Compound; Space group; System; Method; Remark; Result
Hg2SiS4; I-42m; -; vdW-DF2; -; "hole effective mass (harmonic mean over directions) 1.127 mₑ; isotropic shear modulus μ (Hill approximation) 12.52 GPa; isotropic Young's modulus in the Voigt–Reuss–Hill (VRH) scheme 33.94 GPa; C11 48.10 GPa; C12 30.06 GPa"
GeO2; P21; -; DFT (PBEsol); doubtful; hole effective mass (harmonic mean over directions) 4.192 mₑ
RbKCdO2; I4mm; +3% isotropic strain within the (001) plane; DFT (r2SCAN); -; "hole effective mass (harmonic mean over directions) 2.345 mₑ; optical transition energy (median) 5.918 eV; strain energy per atom 4.817 meV per atom; average in-plane stress (tensile positive) 1.179 GPa"
Tl4C2Te5Se; C2; -; GLLB-SC; -; hole effective mass (harmonic mean over directions) 0.671 mₑ
SnSi4C5; P3m1; -; DFT (LDA); -; hole effective mass (harmonic mean over directions) 0.612 mₑ
Lu2TiNbO7; Cmcm; -; DFT (r2SCAN); doubtful; hole effective mass (harmonic mean over directions) 4.334 mₑ
C3H20N4Se10; Fmm2; -; r2SCAN+rVV10; doubtful; hole effective mass (harmonic mean over directions) 3.771 mₑ
SrSnZr2O6; R3; under 16 GPa pressure; MS-B86bl; -; hole effective mass (harmonic mean over directions) 2.194 mₑ